DFT results

We ran DFT-r2SCAN on Fe₂Co₂SiGe (space group Pmn2₁) and found that its density is 7.911 g/cm³, its mean distance to the nearest neighbour is 2.363 Å, its lattice constant a is 3.892 Å, its lattice constant b is 4.950 Å, its lattice constant c is 7.197 Å and its mean distance from Si to its 10 nearest neighbours is 2.481 Å.

When LaPrLi₂In₁₀ (space group I4/mmm) is calculated with DFT-PBEsol, the density is 7.093 g/cm³, the mean distance to the nearest neighbour is 2.938 Å, the lattice constant a is 6.700 Å, the lattice constant c is 15.04 Å, the mean distance from La to its 12 nearest neighbours is 3.314 Å and the mean distance from Pr to its 12 nearest neighbours is 3.283 Å.

We ran DFT-r2SCAN on Ca₄Zn₂N₂BiSb (space group Pm) and found that its density is 4.858 g/cm³, its mean distance to the nearest neighbour is 2.248 Å, its lattice constant a is 6.931 Å, its lattice constant b is 4.046 Å, its lattice constant c is 8.340 Å and its β of the conventional cell is 108.2 °.

We ran r2SCAN+D3(BJ) on TaNb₃Se₈ (space group R3m) and found that its density is 6.845 g/cm³, its mean distance to the nearest neighbour is 2.580 Å, its lattice constant a is 6.923 Å, its lattice constant c is 19.14 Å, its mean distance from Ta to its 6 nearest neighbours is 2.585 Å and its mean distance from Nb to its 6 nearest neighbours is 2.601 Å.

We ran DFT-PBEsol on SrFe₂O₆ (space group P3̄1m) (remark: not the ground state) and found that its density is 4.436 g/cm³, its mean distance to the nearest neighbour is 1.911 Å, its lattice constant a is 4.862 Å, its lattice constant c is 5.399 Å and its mean distance from Fe to its 6 nearest neighbours is 1.839 Å.

When NbV₃O₈ (space group C2/m) is calculated with DFT-r2SCAN, the density is 4.147 g/cm³, the mean distance to the nearest neighbour is 1.783 Å, the lattice constant a is 8.416 Å, the lattice constant b is 5.752 Å, the lattice constant c is 6.183 Å and the β of the conventional cell is 90.73 °.

We ran DFT-r2SCAN on MgHgGa₂Al₂S₆Se₂ (space group P1) and found that its density is 3.918 g/cm³, its mean distance to the nearest neighbour is 2.317 Å, its lattice constant a is 6.518 Å, its lattice constant b is 6.546 Å, its lattice constant c is 7.888 Å and its mean distance from Hg to its 4 nearest neighbours is 2.589 Å.

We ran DFT-r2SCAN on Mg₂Pt₅As₂ (space group P4/mmm) and found that its density is 12.98 g/cm³, its mean distance to the nearest neighbour is 2.578 Å, its lattice constant a is 4.172 Å, its lattice constant c is 8.627 Å and its mean distance from As to its 5 nearest neighbours is 2.401 Å.

We ran DFT-r2SCAN on Rb₈Pt₂AsP₃ (space group Cm) and found that its density is 3.825 g/cm³, its mean distance to the nearest neighbour is 2.963 Å, its lattice constant a is 18.61 Å, its lattice constant b is 5.832 Å, its lattice constant c is 10.10 Å and its β of the conventional cell is 100.4 °.

When Ba₂V₂Ni₂As₃P (space group C2) is calculated with DFT-r2SCAN, the density is 5.981 g/cm³, the mean distance to the nearest neighbour is 2.556 Å, the lattice constant a is 5.642 Å, the lattice constant b is 13.07 Å, the lattice constant c is 5.643 Å and the β of the conventional cell is 90.03 °.

We ran DFT-r2SCAN on Y4HfZrAs5P (space group Cm) and found that its density is 6.334 g/cm³, its mean distance to the nearest neighbour is 2.784 Å, its lattice constant a is 20.84 Å, its lattice constant b is 3.983 Å, its lattice constant c is 6.900 Å and its β of the conventional cell is 109.3 °.

We ran DFT-PBEsol on Na4Cd4AsP3 (space group P-43m) and found that its density is 4.545 g/cm³, its mean distance to the nearest neighbour is 2.754 Å, its lattice constant a is 6.376 Å, its mean distance from As to its 8 nearest neighbours is 2.787 Å and its mean distance from P to its 8 nearest neighbours is 2.752 Å.

We ran DFT-HSE06 on Zr₂RuOsFe₂Sn₂ (space group P4̄2m) and found that its density is 10.82 g/cm³, its mean distance to the nearest neighbour is 2.714 Å, its lattice constant a is 6.321 Å, its lattice constant c is 6.322 Å, its mean distance from Ru to its 8 nearest neighbours is 2.764 Å and its mean distance from Os to its 8 nearest neighbours is 2.755 Å.

We ran DFT-r2SCAN on Ti₂WAl₉ (space group Fmmm) and found that its density is 4.733 g/cm³, its mean distance to the nearest neighbour is 2.684 Å, its lattice constant a is 5.382 Å, its lattice constant b is 8.442 Å, its lattice constant c is 16.14 Å and its mean distance from Ti to its 12 nearest neighbours is 2.791 Å.

When Al₇GaN₄P₄ (space group P1) is calculated with DFT-HSE06, the density is 3.081 g/cm³, the mean distance to the nearest neighbour is 2.021 Å, the lattice constant a is 5.978 Å, the lattice constant b is 6.936 Å, the lattice constant c is 6.979 Å and the mean distance from Ga to its nearest neighbour is 1.973 Å.

We ran DFT-r2SCAN on Ca2Fe3RuSi2P2 (space group C2) and found that its density is 5.151 g/cm³, its mean distance to the nearest neighbour is 2.381 Å, its lattice constant a is 5.568 Å, its lattice constant b is 9.709 Å, its lattice constant c is 5.568 Å and its β of the conventional cell is 90.33 °.

When Co₆NiAgCu₄ (space group Cm) is calculated with DFT-r2SCAN, the density is 9.198 g/cm³, the mean distance to the nearest neighbour is 2.462 Å, the lattice constant a is 7.156 Å, the lattice constant b is 7.191 Å, the lattice constant c is 5.715 Å and the β of the conventional cell is 108.0 °.

We ran DFT-HSE06 on GaAl₂In₂BP₆ (space group Cm) and found that its density is 3.751 g/cm³, its mean distance to the nearest neighbour is 2.263 Å, its lattice constant a is 20.17 Å, its lattice constant b is 3.813 Å, its lattice constant c is 6.329 Å and its β of the conventional cell is 90.10 °.

When Pb6S2Te3Se (space group C2) is calculated with DFT-HSE06, the density is 7.885 g/cm³, the mean distance to the nearest neighbour is 3.040 Å, the lattice constant a is 7.707 Å, the lattice constant b is 13.34 Å, the lattice constant c is 7.714 Å and the β of the conventional cell is 110.0 °.

When USOCl₂ (space group R3m) is calculated with r2SCAN+D3(BJ), the density is 4.903 g/cm³, the mean distance to the nearest neighbour is 2.312 Å, the mean distance from O to its nearest neighbour is 1.750 Å and the mean distance from S to its nearest neighbour is 2.261 Å.

When MgIn₂Ga (space group F222) is calculated with DFT-PBEsol, the density is 6.099 g/cm³, the mean distance to the nearest neighbour is 3.104 Å, the mean distance from In to its 12 nearest neighbours is 3.147 Å and the mean distance from Mg to its 12 nearest neighbours is 3.147 Å.

We ran rVV10 on PtTeSeS₃ (space group P1) and found that its density is 5.944 g/cm³, its mean distance to the nearest neighbour is 2.529 Å, its mean distance from Se to its 2 nearest neighbours is 2.720 Å and its mean distance from S to its 2 nearest neighbours is 2.512 Å.

We ran DFT-r2SCAN on Mg₂CoCu₃O₆ (space group Pm) and found that its density is 5.564 g/cm³, its mean distance to the nearest neighbour is 1.965 Å, its lattice constant a is 3.115 Å, its lattice constant b is 4.053 Å, its lattice constant c is 9.346 Å and its β of the conventional cell is 94.38 °.

We ran DFT-r2SCAN on Cd₂Hg₄Zn₆Te₃Se₉ (space group Fmm2) and found that its density is 6.366 g/cm³, its mean distance to the nearest neighbour is 2.559 Å, its lattice constant a is 8.474 Å, its lattice constant b is 8.487 Å, its lattice constant c is 36.46 Å and its mean distance from Se to its 4 nearest neighbours is 2.579 Å.

We ran DFT-r2SCAN on TaNbTe8 (space group P422) and found that its density is 7.098 g/cm³, its mean distance to the nearest neighbour is 2.893 Å, its lattice constant a is 6.612 Å, its lattice constant c is 6.928 Å, its mean distance from Ta to its 8 nearest neighbours is 2.893 Å and its mean distance from Nb to its 8 nearest neighbours is 2.897 Å.

We ran DFT-HSE06 on Pb6S2TeSe3 (space group C2) and found that its density is 7.895 g/cm³, its mean distance to the nearest neighbour is 3.013 Å, its lattice constant a is 7.549 Å, its lattice constant b is 13.10 Å, its lattice constant c is 7.556 Å and its β of the conventional cell is 109.7 °.

As measured, SnO (black tetragonal, P4/nmm) has a density of 6.32 g/cm³. When SnO (tin(II) oxide) (space group Pca2₁) is calculated with r2SCAN+rVV10, the density is 5.900 g/cm³, the mean distance to the nearest neighbour is 2.108 Å, the lattice constant a is 5.338 Å, the lattice constant b is 5.611 Å, the lattice constant c is 5.063 Å and the mean distance from Sn to its 3 nearest neighbours is 2.118 Å.

When BaTeSeS (space group Pmm2) is calculated with DFT-r2SCAN, the density is 5.160 g/cm³, the mean distance to the nearest neighbour is 2.878 Å, the mean distance from Se to its 2 nearest neighbours is 2.749 Å and the mean distance from S to its 2 nearest neighbours is 2.700 Å.

We ran DFT-PBEsol on MnFe₅Pt₂Ni₈ (space group P1) and found that its density is 10.84 g/cm³, its mean distance to the nearest neighbour is 2.469 Å, its lattice constant a is 4.390 Å, its lattice constant b is 6.678 Å, its lattice constant c is 6.698 Å and its mean distance from Fe to its 12 nearest neighbours is 2.515 Å.

When Co₂In₃AgCu₄ (space group Amm2) is calculated with DFT-PBEsol, the density is 9.183 g/cm³, the mean distance to the nearest neighbour is 2.566 Å, the lattice constant a is 4.280 Å, the lattice constant b is 4.281 Å, the lattice constant c is 16.27 Å and the mean distance from Ag to its 12 nearest neighbours is 2.942 Å.

We ran DFT-r2SCAN on NbVAu₁₀ (space group C2/m) (remark: not the ground state) and found that its density is 16.74 g/cm³, its mean distance to the nearest neighbour is 2.838 Å, its lattice constant a is 8.490 Å, its lattice constant b is 8.100 Å, its lattice constant c is 6.463 Å and its β of the conventional cell is 109.3 °.

We ran DFT-r2SCAN on ZrTiV4N2 (space group Imma) and found that its density is 6.199 g/cm³, its mean distance to the nearest neighbour is 2.161 Å, its lattice constant a is 4.425 Å, its lattice constant b is 4.427 Å, its lattice constant c is 20.29 Å and its mean distance from Ti to its 5 nearest neighbours is 2.193 Å.